Relaxed structures from a DFT study of these cases:
- an O vacancy with added F near the interface of orthorhombic HfO2(100) on amorphous SiO2
- an O vacancy near the interface of orthorhombic HfO2(100) on amorphous SiO2

They can include metastable forms and reference structures, such as a clean host or a free molecule. Learned potentials proposed many of the starting structures, and made any amorphous part.

A periodic cell (FHf50O174Si37, charge +1), relaxed in r2SCAN:
262
Lattice="11.2608 0 0 0.0512 11.2991 0 0 0 25.829" pbc="T T T"
O 9.655 7.964 0.025
O 6.706 1.086 0.137
O 2.854 6.007 0.061
O 11.184 10.194 0.103
O 4.953 7.645 0.223
O 9.269 1.919 0.33
O 0.372 6.779 0.268
O 7.249 8.852 0.268
O 4.836 4.144 0.41
O 2.487 10.953 0.448
Hf 2.377 1.847 0.986
Hf 9.065 4.121 0.961
Hf 1.092 4.982 0.983
Hf 3.585 9.323 1.136
Hf 11.255 8.54 1.235
Hf 6.801 10.698 1.249
Hf 5.863 2.791 1.345
Hf 4.598 5.882 1.26
Hf 10.411 0.599 1.449
Hf 8.175 7.372 1.401
O 4.208 1.598 1.797
O 10.864 3.704 1.848
O 8.745 10.7 1.756
O 6.538 6.162 1.858
O 1.876 8.426 1.883
O 7.651 3.317 2.419
O 2 3.377 2.445
O 5.316 10.05 2.402
O 0.935 1.078 2.467
O 3.138 5.556 2.582
O 8.842 5.581 2.571
O 9.86 7.893 2.565
O 6.452 1.016 2.716
O 4.162 7.854 2.653
O 10.981 10.178 2.699
O 0.684 6.146 2.916
O 5.263 4.005 3.02
O 7.464 8.607 3.002
O 3.021 10.653 3.048
O 9.755 1.617 3.123
Hf 4.594 0.516 3.619
Hf 0.239 2.832 3.623
Hf 7.015 5.09 3.637
Hf 2.415 7.298 3.613
Hf 9.221 9.652 3.72
Hf 7.904 1.805 4.015
Hf 3.403 4.056 3.992
Hf 10.241 6.277 4.021
Hf 5.63 8.55 3.973
Hf 1.252 10.828 3.99
O 3.466 1.96 4.458
O 10.281 4.215 4.516
O 5.783 6.486 4.475
O 1.231 8.734 4.495
O 8.041 11.046 4.525
O 0.489 1.277 5.028
O 7.248 3.549 5.047
O 5.032 10.308 5.027
O 2.728 5.791 5.077
O 9.511 8.067 5.054
O 1.65 3.53 5.206
O 8.414 5.798 5.198
O 3.903 8.041 5.242
O 6.123 1.287 5.296
O 10.657 10.329 5.257
O 4.629 4.233 5.714
O 0.16 6.497 5.718
O 6.901 8.779 5.696
O 2.438 11.034 5.729
O 9.102 2.008 5.76
Hf 2.28 1.79 6.27
Hf 9.047 4.062 6.283
Hf 4.541 6.309 6.262
Hf 0.055 8.59 6.259
Hf 6.806 10.851 6.275
Hf 10.306 0.62 6.604
Hf 5.812 2.86 6.65
Hf 1.339 5.098 6.64
Hf 8.068 7.385 6.589
Hf 3.625 9.63 6.609
O 6.38 6.183 7.101
O 1.895 8.505 7.126
O 4.095 1.712 7.185
O 10.879 3.937 7.156
O 8.623 10.766 7.157
O 0.819 1.115 7.588
O 9.849 7.911 7.627
O 7.591 3.409 7.7
O 3.124 5.626 7.66
O 5.386 10.184 7.657
O 8.732 5.645 7.815
O 4.251 7.924 7.839
O 10.982 10.155 7.802
O 6.484 1.135 7.939
O 1.97 3.359 7.904
O 0.749 6.216 8.337
O 7.482 8.5 8.341
O 9.722 1.714 8.422
O 5.22 3.922 8.414
O 3.057 10.752 8.371
Hf 4.713 0.617 8.945
Hf 0.169 2.858 8.928
Hf 6.907 5.178 8.891
Hf 2.483 7.377 8.852
Hf 9.172 9.687 8.857
Hf 1.204 10.777 9.127
Hf 10.156 6.38 9.164
Hf 7.882 1.899 9.326
Hf 3.4 3.999 9.329
Hf 5.66 8.652 9.28
O 1.195 8.71 9.644
O 5.656 6.556 9.67
O 10.258 4.311 9.81
O 8.197 11.185 9.93
O 3.496 1.928 9.964
O 0.6 1.204 10.097
O 2.705 5.79 10.226
O 9.545 8.121 10.213
O 10.645 10.325 10.327
O 5.085 10.405 10.269
O 7.253 3.68 10.383
O 8.361 5.931 10.371
O 3.842 8.143 10.508
O 6.134 1.425 10.591
O 1.577 3.508 10.589
O 4.615 4.261 11.037
O 11.253 6.531 10.999
O 6.944 8.893 10.96
O 9.085 2.174 11.138
O 2.228 10.798 11.082
Hf 4.43 6.352 11.418
Hf 0.102 8.629 11.409
Hf 2.153 1.533 11.49
Hf 8.989 4.238 11.474
Hf 6.704 10.908 11.648
Hf 9.953 0.399 11.652
Hf 1.214 5.229 11.816
Hf 8.194 7.505 11.812
Hf 5.879 3.015 12.088
O 6.348 6.303 12.134
Hf 3.374 9.486 12.226
O 1.827 8.207 12.255
O 10.806 3.955 12.475
O 0.276 1.45 12.598
O 8.441 11.01 12.556
O 2.991 5.764 12.797
O 3.466 0.939 12.911
O 9.848 8.137 12.85
O 10.963 10.258 12.895
O 8.751 5.763 12.96
O 6.078 1.229 13.103
O 4.593 7.694 13.129
O 5.178 10.311 13.069
O 1.897 3.239 13.216
O 7.446 3.76 13.195
Si 0.278 2.85 13.385
Si 6.069 7.17 13.548
O 7.258 8.221 13.524
O 4.526 3.37 13.563
O 0.784 5.816 13.741
Si 4.781 0.472 13.759
Si 10.293 9.236 13.985
Si 7.797 5.104 14.125
O 2.682 9.803 14.094
Si 2.267 6.07 14.291
Si 3.148 3.454 14.361
O 6.459 5.96 14.595
O 11.01 2.69 14.847
O 0.303 8.659 14.785
O 2.869 4.832 15.146
O 2.549 7.389 15.147
Si 1.876 8.864 15.124
O 9.161 9.601 15.076
O 4.724 0.618 15.384
O 2.825 2.287 15.437
O 8.682 4.933 15.457
O 0.411 0.288 15.932
Si 11.062 1.763 16.172
Si 4.057 1.771 16.352
O 9.446 7.35 16.37
O 5.015 3.087 16.508
O 9.515 1.559 16.573
Si 9.163 8.94 16.577
O 1.815 9.479 16.636
Si 9.388 5.763 16.676
O 10.811 5.058 16.995
Si 0.581 10.423 17.089
O 0.586 2.649 17.271
O 7.435 2.931 17.33
O 10.417 9.664 17.328
O 7.749 9.165 17.389
Si 5.996 3.507 17.728
O 3.62 1.354 17.863
Si 8.726 2.144 17.853
Si 11.081 3.844 18.062
O 6.062 5.093 18.073
O 8.593 5.575 18.052
O 0.972 11.274 18.416
O 9.686 3.207 18.601
O 8.291 0.868 18.723
Si 7.007 8.901 18.838
Si 7.281 5.782 18.93
O 5.486 2.72 19.044
O 5.391 9.057 19.123
O 7.216 7.355 19.203
Si 4.169 1.832 19.338
O 0.718 4.377 19.265
O 1.315 6.95 19.6
O 0.654 9.473 19.717
F 11.192 1.51 19.927
O 7.671 9.917 19.903
Si 0.332 11.206 19.959
Si 8.557 11.258 20.03
O 4.611 0.531 20.163
Si 1.2 5.49 20.291
O 10.053 10.762 20.292
O 3.211 2.667 20.369
O 7.405 5.052 20.358
Si 1.519 8.325 20.434
O 3.077 8.743 20.459
Si 4.69 8.796 20.581
O 2.668 5.157 20.857
O 1.283 0.011 21.231
O 8.105 0.877 21.273
O 5.068 4.262 21.269
O 5.208 7.434 21.302
Si 3.519 3.912 21.397
O 0.198 5.601 21.571
Si 4.743 0.179 21.74
Si 6.584 4.596 21.665
O 5.116 9.907 21.688
O 0.829 8.114 21.907
O 7.311 3.276 22.228
Si 7.336 1.682 22.398
O 5.849 1.076 22.494
Si 1.811 0.508 22.631
O 3.413 0.461 22.571
Si 0.375 6.75 22.701
O 6.513 5.766 22.793
Si 5.494 7.025 22.845
O 3.215 3.719 22.989
O 1.389 1.986 23.176
O 4.112 6.709 23.612
O 10.314 6.772 23.627
O 1.609 6.454 23.686
O 6.197 8.216 23.722
O 8.149 1.426 23.782
O 1.346 10.753 23.755
Si 2.447 2.834 24.1
Si 2.834 7.009 24.581
O 3.35 1.828 24.99
Si 10.142 6.436 25.218
O 2.701 8.509 25.173
Si 5.877 8.679 25.218
Si 7.913 1.933 25.264
Si 1.172 11.026 25.306
O 1.802 3.567 25.467
O 10.638 4.799 25.512
O 7.405 3.429 25.621
O 5.204 10.104 25.616
O 0.589 1.205 25.773
O 8.595 5.886 25.786

A periodic cell (FHf50O174Si37, charge +1), relaxed in r2SCAN:
262
Lattice="11.2608 0 0 0.0512 11.2991 0 0 0 25.829" pbc="T T T"
O 2.879 6.053 0.058
O 9.667 7.996 0.057
O 11.233 10.208 0.118
O 6.719 1.111 0.152
O 4.992 7.665 0.226
O 9.29 1.915 0.292
O 0.398 6.811 0.273
O 7.275 8.877 0.287
O 4.845 4.143 0.427
O 2.532 10.98 0.528
Hf 9.095 4.146 0.948
Hf 2.427 1.882 0.97
Hf 1.119 5.018 0.977
Hf 3.608 9.316 1.127
Hf 4.606 5.897 1.243
Hf 11.271 8.554 1.254
Hf 6.82 10.72 1.26
Hf 5.889 2.808 1.361
Hf 8.193 7.387 1.413
Hf 10.434 0.618 1.454
O 4.238 1.613 1.815
O 10.887 3.721 1.847
O 8.766 10.716 1.771
O 6.549 6.168 1.867
O 1.897 8.441 1.899
O 7.679 3.331 2.423
O 5.34 10.064 2.414
O 0.96 1.096 2.482
O 2.023 3.393 2.465
O 3.165 5.569 2.585
O 8.863 5.594 2.576
O 9.877 7.906 2.588
O 6.479 1.027 2.73
O 4.187 7.863 2.655
O 10.998 10.197 2.712
O 0.705 6.163 2.931
O 5.286 3.999 3.048
O 7.483 8.614 3.024
O 9.773 1.635 3.124
O 3.047 10.66 3.104
Hf 4.612 0.525 3.628
Hf 0.265 2.843 3.615
Hf 7.03 5.099 3.634
Hf 2.434 7.313 3.612
Hf 9.238 9.664 3.728
Hf 7.925 1.817 4.016
Hf 3.418 4.064 3.991
Hf 10.257 6.286 4.024
Hf 5.645 8.56 3.977
Hf 1.271 10.842 3.996
O 3.483 1.966 4.481
O 10.299 4.223 4.527
O 5.798 6.493 4.488
O 1.242 8.739 4.508
O 8.06 11.057 4.544
O 0.502 1.288 5.041
O 5.05 10.315 5.045
O 7.266 3.556 5.053
O 2.743 5.798 5.081
O 9.525 8.075 5.072
O 1.665 3.537 5.217
O 8.427 5.806 5.204
O 3.916 8.049 5.248
O 6.137 1.293 5.306
O 10.669 10.335 5.268
O 4.642 4.239 5.729
O 0.169 6.501 5.734
O 6.914 8.783 5.712
O 9.116 2.012 5.772
O 2.441 11.037 5.759
Hf 2.292 1.794 6.273
Hf 9.063 4.067 6.278
Hf 4.554 6.312 6.258
Hf 0.072 8.593 6.259
Hf 6.82 10.854 6.279
Hf 10.319 0.621 6.604
Hf 5.822 2.863 6.645
Hf 1.348 5.099 6.637
Hf 8.082 7.388 6.589
Hf 3.637 9.63 6.613
O 6.393 6.187 7.111
O 1.908 8.5 7.138
O 4.105 1.715 7.205
O 10.889 3.935 7.17
O 8.635 10.766 7.177
O 0.826 1.117 7.603
O 9.862 7.913 7.648
O 7.599 3.41 7.703
O 3.133 5.621 7.662
O 5.399 10.181 7.673
O 8.748 5.643 7.824
O 4.261 7.922 7.85
O 10.996 10.151 7.808
O 6.494 1.129 7.943
O 1.979 3.356 7.913
O 0.754 6.211 8.348
O 9.73 1.717 8.436
O 5.232 3.923 8.422
O 7.496 8.492 8.358
O 3.069 10.746 8.389
Hf 2.49 7.366 8.848
Hf 4.718 0.609 8.947
Hf 0.178 2.853 8.926
Hf 6.915 5.181 8.886
Hf 9.189 9.675 8.861
Hf 1.212 10.771 9.126
Hf 10.162 6.386 9.171
Hf 7.885 1.898 9.311
Hf 3.411 3.992 9.317
Hf 5.674 8.64 9.282
O 5.653 6.546 9.677
O 1.219 8.702 9.662
O 10.285 4.315 9.839
O 8.224 11.184 9.948
O 3.501 1.919 9.98
O 0.597 1.193 10.109
O 2.708 5.772 10.225
O 9.553 8.119 10.25
O 10.665 10.309 10.334
O 5.085 10.388 10.285
O 7.255 3.672 10.378
O 8.367 5.93 10.377
O 3.841 8.127 10.534
O 6.139 1.409 10.582
O 1.579 3.486 10.596
O 4.62 4.253 11.039
O 11.278 6.539 11.008
O 6.95 8.877 10.972
O 9.072 2.165 11.142
O 2.228 10.788 11.092
Hf 4.436 6.332 11.42
Hf 0.153 8.618 11.417
Hf 2.15 1.526 11.493
Hf 8.986 4.226 11.468
Hf 9.942 0.397 11.62
Hf 6.721 10.89 11.638
Hf 1.192 5.188 11.796
Hf 8.207 7.5 11.828
Hf 5.873 2.987 12.062
O 6.363 6.305 12.128
Hf 3.397 9.477 12.19
O 1.811 8.268 12.374
O 10.78 3.922 12.507
O 0.256 1.428 12.614
O 8.468 10.945 12.557
O 2.961 5.741 12.774
O 3.48 0.923 12.903
O 9.915 8.095 12.921
O 10.977 10.278 12.909
O 8.748 5.745 12.957
O 6.095 1.207 13.092
O 5.198 10.29 13.056
O 1.874 3.208 13.226
O 7.435 3.735 13.173
O 4.592 7.656 13.153
Si 0.254 2.818 13.417
O 4.513 3.343 13.545
Si 6.078 7.153 13.551
O 7.283 8.184 13.553
Si 4.795 0.45 13.745
O 0.749 5.787 13.732
Si 10.221 9.301 13.944
Si 7.775 5.074 14.098
O 2.83 9.842 14.147
Si 3.14 3.423 14.346
Si 2.236 6.017 14.255
O 6.444 5.92 14.588
O 11.013 2.637 14.896
O 0.278 8.987 15.006
O 9.093 9.659 15.041
O 2.854 4.805 15.13
O 2.489 7.341 15.123
Si 2.042 8.866 15.093
O 4.76 0.627 15.371
O 2.814 2.253 15.426
O 8.667 4.879 15.426
O 0.254 0.18 15.521
O 9.274 7.345 16.224
Si 4.081 1.783 16.321
Si 11.058 1.776 16.277
O 5.004 3.133 16.431
Si 8.968 8.91 16.494
Si 0.359 10.002 16.506
Si 9.304 5.773 16.623
O 1.866 9.431 16.638
O 9.514 1.513 16.661
O 0.645 0.354 17.045
O 10.753 5.158 16.988
O 7.448 3.111 17.195
O 0.56 2.804 17.261
O 7.588 9.186 17.301
O 10.287 9.549 17.277
Si 5.98 3.617 17.629
O 3.663 1.392 17.837
Si 8.635 2.236 17.821
O 6.021 5.203 17.995
O 8.55 5.625 18.023
Si 11.02 3.955 18.062
O 9.669 3.21 18.614
O 7.917 1.099 18.705
Si 6.967 8.959 18.824
Si 7.233 5.847 18.896
O 5.501 2.846 18.961
F 1.116 0.869 19.202
O 7.204 7.419 19.177
O 5.382 9.145 19.18
Si 4.22 1.921 19.29
O 0.615 4.482 19.293
O 1.246 7.055 19.588
O 9.993 0.03 19.739
O 0.798 9.678 19.677
O 7.796 9.966 19.777
Si 8.402 0.133 19.899
O 4.741 0.636 20.097
Si 0.322 11.159 20.081
O 3.237 2.742 20.306
O 7.366 5.097 20.308
Si 1.148 5.594 20.303
Si 1.485 8.422 20.429
O 3.066 8.745 20.497
Si 4.668 8.846 20.632
O 2.616 5.208 20.829
O 5.029 4.375 21.22
O 8.015 0.81 21.293
O 5.254 7.506 21.326
Si 3.493 3.976 21.369
O 0.543 0.263 21.587
Si 6.554 4.632 21.624
O 0.177 5.711 21.593
Si 4.641 0.268 21.672
O 5.032 10 21.713
O 0.747 8.232 21.875
O 7.246 3.267 22.123
O 3.143 0.537 22.16
Si 7.231 1.682 22.384
O 5.706 1.145 22.517
Si 1.635 0.637 22.695
Si 0.376 6.868 22.719
O 6.529 5.781 22.773
Si 5.523 7.054 22.863
O 3.225 3.736 22.959
O 1.326 2.117 23.253
O 4.141 6.745 23.623
O 1.635 6.572 23.663
O 10.326 6.851 23.657
O 6.243 8.239 23.732
O 8.065 1.46 23.756
O 1.481 10.805 23.825
Si 2.482 2.89 24.131
Si 2.857 7.072 24.596
O 3.336 1.799 24.948
Si 10.162 6.474 25.242
O 2.752 8.577 25.175
Si 5.913 8.705 25.227
Si 7.915 1.954 25.258
Si 1.24 11.043 25.369
O 1.869 3.615 25.506
O 10.658 4.833 25.511
O 7.428 3.453 25.624
O 5.24 10.13 25.62
O 0.626 1.22 25.803
O 8.608 5.915 25.792

A periodic cell (FHf50O174Si37, charge +1), relaxed in r2SCAN:
262
Lattice="11.2608 0 0 0.0512 11.2991 0 0 0 25.829" pbc="T T T"
O 6.72 1.107 0.139
O 2.86 6.047 0.062
O 9.663 8 0.057
O 11.226 10.206 0.125
O 4.985 7.667 0.235
O 9.29 1.907 0.28
O 0.391 6.813 0.264
O 7.271 8.874 0.282
O 4.852 4.146 0.413
O 2.524 10.978 0.511
Hf 9.087 4.145 0.931
Hf 2.423 1.879 0.962
Hf 1.106 5.012 0.958
Hf 3.608 9.325 1.129
Hf 4.605 5.893 1.238
Hf 5.893 2.807 1.345
Hf 11.271 8.552 1.256
Hf 6.822 10.72 1.252
Hf 10.434 0.618 1.45
Hf 8.192 7.39 1.412
O 4.24 1.616 1.802
O 10.879 3.724 1.835
O 8.767 10.716 1.77
O 6.545 6.174 1.863
O 1.897 8.446 1.899
O 7.68 3.337 2.404
O 2.023 3.404 2.45
O 5.343 10.072 2.41
O 0.961 1.102 2.475
O 3.179 5.58 2.594
O 8.862 5.599 2.571
O 9.876 7.911 2.591
O 6.484 1.033 2.722
O 4.184 7.88 2.665
O 11 10.201 2.717
O 0.706 6.171 2.924
O 5.29 4.001 3.036
O 7.485 8.621 3.023
O 9.775 1.642 3.118
O 3.05 10.673 3.094
Hf 4.618 0.535 3.622
Hf 0.269 2.851 3.605
Hf 7.029 5.107 3.628
Hf 2.434 7.319 3.611
Hf 9.241 9.67 3.729
Hf 7.93 1.825 4.009
Hf 3.423 4.074 3.988
Hf 10.26 6.292 4.021
Hf 5.648 8.57 3.978
Hf 1.276 10.851 3.995
O 3.49 1.977 4.472
O 10.304 4.232 4.518
O 5.803 6.503 4.486
O 1.252 8.75 4.515
O 8.07 11.068 4.544
O 0.509 1.299 5.034
O 7.276 3.565 5.042
O 5.057 10.327 5.041
O 2.748 5.81 5.084
O 9.532 8.086 5.076
O 1.671 3.55 5.208
O 8.432 5.818 5.206
O 6.145 1.304 5.3
O 3.926 8.06 5.262
O 10.677 10.344 5.277
O 4.652 4.253 5.721
O 0.174 6.515 5.733
O 6.924 8.797 5.714
O 9.125 2.023 5.768
O 2.451 11.049 5.757
Hf 2.299 1.807 6.268
Hf 9.072 4.078 6.275
Hf 4.562 6.324 6.261
Hf 0.077 8.606 6.265
Hf 6.831 10.866 6.278
Hf 10.327 0.634 6.607
Hf 5.833 2.876 6.638
Hf 1.356 5.114 6.634
Hf 8.094 7.404 6.594
Hf 3.646 9.647 6.617
O 6.4 6.211 7.112
O 4.116 1.729 7.2
O 10.901 3.948 7.16
O 1.91 8.528 7.151
O 8.642 10.781 7.188
O 0.836 1.131 7.597
O 7.61 3.426 7.69
O 3.14 5.641 7.664
O 9.872 7.932 7.661
O 5.408 10.198 7.668
O 8.757 5.664 7.829
O 11 10.169 7.83
O 6.509 1.145 7.937
O 1.995 3.37 7.899
O 4.265 7.945 7.869
O 9.746 1.73 8.434
O 5.244 3.946 8.408
O 0.762 6.231 8.351
O 7.509 8.514 8.368
O 3.079 10.766 8.397
Hf 4.736 0.625 8.942
Hf 0.195 2.871 8.919
Hf 6.927 5.199 8.882
Hf 2.492 7.396 8.857
Hf 9.2 9.694 8.881
Hf 1.224 10.78 9.139
Hf 10.17 6.411 9.182
Hf 7.906 1.905 9.304
Hf 3.422 4.024 9.304
Hf 5.689 8.659 9.293
O 5.669 6.569 9.68
O 1.224 8.719 9.693
O 10.287 4.338 9.815
O 3.536 1.944 9.993
O 8.237 11.194 9.967
O 0.633 1.214 10.104
O 2.73 5.806 10.219
O 7.274 3.68 10.346
O 9.561 8.148 10.281
O 5.12 10.411 10.276
O 8.379 5.954 10.393
O 10.68 10.337 10.378
O 6.158 1.419 10.568
O 1.598 3.516 10.561
O 3.854 8.165 10.572
O 4.637 4.287 11.021
O 0.032 6.576 11.014
O 6.964 8.882 10.998
O 9.09 2.173 11.143
O 2.24 10.796 11.109
Hf 4.465 6.367 11.423
Hf 2.175 1.538 11.483
Hf 8.992 4.241 11.456
Hf 0.152 8.648 11.458
Hf 6.73 10.897 11.645
Hf 9.944 0.409 11.67
Hf 1.223 5.221 11.764
Hf 8.23 7.516 11.872
Hf 5.868 2.985 12.013
O 6.386 6.336 12.139
Hf 3.391 9.5 12.255
O 10.819 3.959 12.427
O 1.807 8.311 12.433
O 0.271 1.457 12.621
O 8.469 10.949 12.592
O 2.982 5.773 12.754
O 3.483 0.9 12.908
O 8.76 5.734 12.986
O 9.935 8.123 12.986
O 10.984 10.303 12.991
O 6.097 1.215 13.076
O 7.426 3.729 13.098
O 5.215 10.295 13.08
O 1.921 3.233 13.163
O 4.609 7.667 13.182
Si 0.296 2.88 13.354
O 4.536 3.343 13.522
Si 6.094 7.158 13.576
O 7.297 8.191 13.597
O 0.772 5.788 13.712
Si 4.809 0.463 13.754
Si 10.256 9.318 14.035
Si 7.755 5.024 14.078
Si 2.256 6.031 14.234
Si 3.164 3.437 14.317
O 2.862 9.864 14.257
O 6.448 5.896 14.585
O 11.08 2.834 14.844
O 2.879 4.815 15.1
O 2.512 7.341 15.114
O 0.318 8.987 15.11
Si 2.089 8.872 15.189
O 9.168 9.591 15.205
O 4.771 0.66 15.377
O 2.812 2.274 15.392
O 8.593 4.645 15.402
O 0.498 0.484 15.876
O 9.04 7.106 15.964
Si 11.033 1.945 16.179
Si 4.052 1.797 16.32
O 9.47 1.735 16.514
O 4.958 3.156 16.471
Si 8.908 8.62 16.505
Si 9.196 5.607 16.563
O 1.886 9.204 16.81
Si 0.292 9.463 16.809
O 10.664 5.065 16.978
O 11.14 11.031 16.958
O 0.542 2.761 17.325
O 7.388 3.133 17.28
O 7.558 8.99 17.317
O 10.272 8.753 17.459
Si 5.915 3.617 17.692
O 3.615 1.38 17.824
Si 8.613 2.247 17.791
O 8.474 5.606 17.99
Si 10.977 3.917 18.105
O 5.948 5.198 18.084
O 7.97 1.011 18.597
O 9.633 3.171 18.666
Si 7.209 5.806 18.945
Si 6.969 8.875 18.861
O 5.447 2.798 18.998
F 1.136 0.835 19.085
O 5.379 9.062 19.184
Si 4.158 1.873 19.295
O 0.58 4.483 19.305
O 7.229 7.363 19.316
O 1.263 7.033 19.569
O 0.807 9.636 19.554
O 10.065 11.268 19.727
Si 8.423 0.102 19.847
O 7.787 9.945 19.751
Si 0.365 11.138 19.978
O 4.666 0.57 20.082
O 3.194 2.697 20.329
O 7.375 5.009 20.326
Si 1.153 5.584 20.304
Si 1.476 8.413 20.392
O 3.049 8.753 20.504
Si 4.654 8.801 20.636
O 2.624 5.182 20.805
O 8.036 0.834 21.219
O 5.024 4.314 21.242
O 5.201 7.453 21.343
Si 3.478 3.943 21.37
O 0.646 0.196 21.487
Si 6.549 4.585 21.648
O 0.19 5.717 21.597
Si 4.65 0.219 21.666
O 5.057 9.954 21.702
O 0.707 8.251 21.825
O 3.185 0.491 22.232
O 7.252 3.239 22.175
Si 7.258 1.645 22.362
O 5.74 1.096 22.473
Si 1.647 0.593 22.668
Si 0.365 6.896 22.703
O 6.521 5.754 22.776
Si 5.508 7.019 22.877
O 3.186 3.733 22.957
O 1.317 2.074 23.219
O 1.632 6.626 23.643
O 10.319 6.869 23.647
O 8.081 1.4 23.741
O 4.14 6.706 23.656
O 6.23 8.215 23.733
O 1.427 10.782 23.808
Si 2.45 2.865 24.115
Si 2.85 7.074 24.603
O 3.318 1.793 24.939
Si 7.922 1.936 25.234
Si 10.154 6.482 25.233
O 2.757 8.579 25.178
Si 5.906 8.698 25.225
Si 1.227 11.039 25.356
O 1.841 3.603 25.486
O 10.65 4.838 25.492
O 7.437 3.44 25.59
O 5.239 10.127 25.613
O 0.62 1.217 25.793
O 8.602 5.92 25.785
